DFT results

Crystal, System, Theory, Remark, Shortest lattice constant [Å], Middle lattice constant [Å], Longest lattice constant [Å], Volume per formula unit [Å³], Largest displacement from an ideal site [Å]
anatase-phase TiO2 in which 3 V and 1 Li replace Ti atoms in a cell of 16 formula units, "most stable arrangement identified, P1 cell fully relaxed at 0 GPa", r²SCAN+rVV10, not checked against measurements, 3.765, 3.787, 9.403, 33.52, 0.32